Calculated properties

formula  space group  theory  result
Cu5SnSb3 (copper tin antimonide)  Imm2  DFT-LDA  ΔH_f 0.1 eV/atom
VFeCo intermetallic  I4mm  r2SCAN, from the Fermi surface  average plasma frequency 4.69 eV
Ba(OH)Cl  P6_3mc  r2SCAN+rVV10  wavenumber of the lowest optical phonon at the Γ point 31 cm-1; highest zone-centre phonon wavenumber with the longitudinal-optical (LO) correction 3757 cm-1; average frequency ω_avg of the polar lattice vibrations 148 cm-1
Ti7C  R3m  r2SCAN meta-GGA  average volume per atom 16 Å³ per atom
RbK7ZnSn intermetallic  R3m  r2SCAN meta-GGA  average volume per atom 64 Å³ per atom
CuSi5P2  P-4m2  r2SCAN meta-GGA  density ρ 2.92 g/cm^3; cohesive energy per atom 4.33 eV/atom; density of states at the Fermi level 0.156 per eV per atom
Rb2W4O13 (rubidium tungsten oxide)  Pbcm  HSE06 hybrid DFT  theoretical E_gap 3.5 eV
AcBiTe (actinium bismuth telluride)  P4/nmm  r2SCAN meta-GGA  minimum principal-axis plasma energy ħω_p,min 0.50 eV; flat-surface solar absorptance 50 %; daylight transmittance at a film thickness of 200 nm 4 %; median-to-maximum ratio of the plasma frequencies along the three principal axes 1
KNa2Bi3F12  P3  G0W0 with spin-orbit coupling  theoretical E_gap 6.7 eV
AlIBr2  Cm  r2SCAN with spin-orbit coupling  r²SCAN conduction-band-edge Rashba constant 0.16 eV Å; proportion of conduction band edge spin polarization along one axis, r2SCAN meta-GGA 64 %; overall weight of one spin axis in the CB-edge spin texture with the r2SCAN meta-GGA 64 %; valley splitting at the valence band maximum (r2SCAN) 0.000 meV
SrPd3Be2 intermetallic  P6/mmm  GGA-PBEsol  electrical resistivity at 300 K 9 μΩ cm
HfNbN2 (hafnium niobium nitride)  P6_3/mmc  GGA-PBEsol  total magnetic moment per atom 0.0 μB/atom